Q: What does HSEsol give for La substituting for Ca (next to 4 Ca and 12 Pd) in BaCa3Pd8 in P3m1 (1 in 9)?
A: The density of states within about 0.4 eV of the Fermi level is 0.255 states/eV per atom.

Q: What does HISS give for Nb6InS8 in P3, no. 143?
A: The density of states within about 0.4 eV of the Fermi level is 0.135 states/eV per atom.

Q: What does r2SCAN give for neutral As_i in Y4AsSe3 in Pm-3m, no. 221 (32 atoms/cell)?
A: The density of states within about 0.4 eV of the Fermi level is 0.365 states/eV per atom.

Q: What does r2SCAN+SOC give for Ti3Pt2Si3 in Cmcm, no. 63?
A: The density of states within about 0.4 eV of the Fermi level is 0.560 states/eV per atom.

Task: estimate the PBEsol result for HfTaV2Ge2 in P4mm, no. 99.
Answer: density of states within about 0.4 eV of the Fermi level 0.484 states/eV per atom

Q: What does PBEsol give for neutral H_i in Ba3AlSn2O9 in P-3m1, no. 164 (30 atoms/cell)?
A: The density of states within about 0.4 eV of the Fermi level is 0.427 states/eV per atom.

Task: estimate the AM05 result for Rh3CoNi12 in P4/mmm, no. 123.
Answer: density of states within about 0.4 eV of the Fermi level 1.591 states/eV per atom, spin polarisation near the Fermi level -44.78 % and largest spin moment on one atom 1.787 μB

Q: What does HSE06 give for Bi_Mo (3-fold site) in MoReS3Te in Pm, no. 6 (1 in every 4 substituted)?
A: The density of states within about 0.4 eV of the Fermi level is 0.268 states/eV per atom.

Task: estimate the vdW-DF2 result for a neutral Zr vacancy in ScZrSi in P4/nmm (24-atom cell).
Answer: density of states within about 0.4 eV of the Fermi level 0.940 states/eV per atom

Task: estimate the r2SCAN result for ZrRu2Ge2 in I4/mmm.
Answer: density of states within about 0.4 eV of the Fermi level 0.419 states/eV per atom, shear modulus (Hill average) 63.33 GPa, Young's modulus (Hill average) 170.2 GPa, elastic constant C11 256.5 GPa, elastic constant C12 151.2 GPa and elastic constant C13 133.4 GPa

Q: What does r2SCAN give for Zn_Ga (5-fold site) in ScPdGa4 in P2_1/m, no. 11 (1 in every 16 substituted)?
A: The density of states within about 0.4 eV of the Fermi level is 0.282 states/eV per atom.

Task: estimate the r2SCAN result for Sc2CrIr5B2 in P4/mbm.
Answer: density of states within about 0.4 eV of the Fermi level 0.343 states/eV per atom, spin polarisation near the Fermi level 65.30 % and largest spin moment on one atom 2.812 μB

Q: What does HSE12s give for a neutral Pd-on-Au antisite (site 2 of 2) in PdAu6Sn in P-6m2 (24-atom cell)?
A: The density of states within about 0.4 eV of the Fermi level is 0.265 states/eV per atom.

Q: What does r2SCAN give for Mo_Hf in Hf2PSe2 in R-3m, no. 166 (1 in every 14 substituted)?
A: The density of states within about 0.4 eV of the Fermi level is 0.255 states/eV per atom.

Task: estimate the PBEsol result for Ge substituting for Si (next to 3 Co, 4 Hf, 1 Nb and 1 Si) in HfNbCoSi2 in C2/m (1 in 12).
Answer: density of states within about 0.4 eV of the Fermi level 0.599 states/eV per atom

Task: estimate the LDA+U result for I_Cl in AmOCl in P4/nmm, no. 129 (1 in every 8 substituted) (remark: doubtful).
Answer: density of states within about 0.4 eV of the Fermi level 0.002 states/eV per atom